First-principles data

cubic BaTiO3 [Pm-3m], -4.5% biaxial strain in the (001) plane, other dimensions held; r²SCAN (remark: doubtful); directionally averaged hole effective mass (harmonic mean): 1.082 mₑ
TlCaLaMoO₆ [F4̄3m, No. 216]; AM05; directionally averaged hole effective mass (harmonic mean): 1.073 mₑ
TiSiC₂ [P6₃mc, No. 186]; r²SCAN (remark: doubtful); directionally averaged hole effective mass (harmonic mean): 1.561 mₑ
Cd₄Sn₂SiGeO₁₂ [R3̄, No. 148]; GGA-PBE; directionally averaged hole effective mass (harmonic mean): 2.187 mₑ